compound; system; functional; remark; initial-state contribution to the O 1s binding energy shift from the average over O atoms in the defect-free film [eV]; initial-state O 1s core-level binding energy shift relative to the same atom in the defect-free structure [eV]
non-crystalline InGaZnO4 formed by cooling at 270 kelvin per picosecond; "O atom (bonded to 2 In and 1 Zn; 3.66 Å from the defect) at an O vacancy holding one H (charge -1; as H on metal; the missing O was bonded to 2 In and 1 Ga; nearest metals Zn at 1.5 Å, In at 1.9 Å, Zn at 2.1 Å, Zn at 2.6 Å and Ga at 3.0 Å)"; r²SCAN; "not checked against measurements; a learned potential made the glass; metals trap two of the electrons, and in HSE06 such forms are almost never as stable as charge +1; includes a lasting rearrangement of the glass; without the cell's charged background, about 0.2 eV higher per unit of positive charge; with the core hole its sign may differ"; -0.04; -0.02